{"formula": "tetragonal Pt₅AgSi (platinum silver silicide)", "sg": "P4/mmm", "xc": "DFT-PBEsol", "formation energy per atom [eV per atom]": -0.29}
{"formula": "Hg8Cd7TiTe8S8", "sg": "P1", "xc": "r2SCANh", "formation energy per atom [eV per atom]": -0.47}
{"formula": "Ga7Al8GeSb16", "sg": "P1", "xc": "HSEsol", "formation energy per atom [eV per atom]": -0.20}
{"formula": "monoclinic NdVO₃ (neodymium vanadium oxide)", "sg": "P2₁/m", "xc": "r2SCAN+U", "formation energy per atom [eV per atom]": -3.22}
{"formula": "cubic Y₁₆TiRh₁₅ intermetallic", "sg": "Fm3̄m", "xc": "DFT-r2SCAN", "formation energy per atom [eV per atom]": -0.79}
{"formula": "tetragonal Mg₂CdZnTe₄ (magnesium cadmium zinc telluride)", "sg": "I4̄2m", "xc": "r2SCAN+rVV10", "formation energy per atom [eV per atom]": -0.77}
{"formula": "orthorhombic SnCdO₃", "xc": "DFT-HSE06", "formation energy per atom [eV per atom]": -1.43}
{"formula": "orthorhombic Ba₂CaPd₃O₆ (barium calcium palladium oxide)", "sg": "Fmmm", "xc": "DFT-r2SCAN", "formation energy per atom [eV per atom]": -1.90}
{"formula": "Sr2Ni5Cu12", "sg": "R-3m", "xc": "DFT-r2SCAN", "formation energy per atom [eV per atom]": -0.01}
{"formula": "orthorhombic NiRu₅ intermetallic", "sg": "Amm2", "xc": "DFT-r2SCAN", "formation energy per atom [eV per atom]": 0.06}
{"formula": "monoclinic CrTiTe₅ (chromium titanium telluride)", "sg": "P2₁/m", "xc": "r2SCAN+rVV10", "formation energy per atom [eV per atom]": -0.51}
{"formula": "trigonal LiIr₂O₆ (lithium iridium oxide)", "sg": "P321", "xc": "DFT-r2SCAN", "formation energy per atom [eV per atom]": -1.00}